Simulation summary

compound; case; method; remark; result
polar Pca2_1 Hf0.5Zr0.5O2(001) slab between the (110) faces of two tungsten electrodes shorted together; 8 cation planes thick, ordered alloy, bcc W strained to fit the film, abrupt single-domain model, polarization counted from cubic fluorite, with Ru in place of the metal of the electrode's first plane at its top interface, polarized away from the top interface, at the interface that the polarization points away from; r2SCAN+rVV10; not checked against measurements; "areal density of contacts from the film's O to the electrode's Ru 13.9 per nm²; shortest length of contacts from the film's O to the electrode's Ru 1.97 Å; mean length of contacts from the film's O to the electrode's Ru 2.09 Å; areal density of contacts from the film's Hf to the electrode's Ru 10.1 per nm²; shortest length of contacts from the film's Hf to the electrode's Ru 2.91 Å; mean length of contacts from the film's Hf to the electrode's Ru 3.34 Å"
MFM capacitor at V = 0 (film: Pca21 Hf0.5Zr0.5O2 (001), both electrodes: RuO2 (100) with O termination); 8 cation planes thick, ordered alloy, rutile RuO2 strained to fit the film, abrupt single-domain model, polarization counted from cubic fluorite, with 1/2 O removed for each outermost cation at its top interface, polarized toward the top interface, polarity named as it started, at the interface that the polarization points toward; r2SCAN+rVV10; "not checked against measurements; the film didn't stay uniform, so its phase and any polarization are only the starting ones; the relaxation didn't fully converge; an electrode reconstructed; the film reconstructed here"; "areal density of contacts from the film's O to the electrode's Ru 3.8 per nm²; shortest length of contacts from the film's O to the electrode's Ru 1.94 Å; mean length of contacts from the film's O to the electrode's Ru 2.00 Å; areal density of contacts from the film's Zr to the electrode's O 7.6 per nm²; shortest length of contacts from the film's Zr to the electrode's O 2.05 Å; mean length of contacts from the film's Zr to the electrode's O 2.28 Å"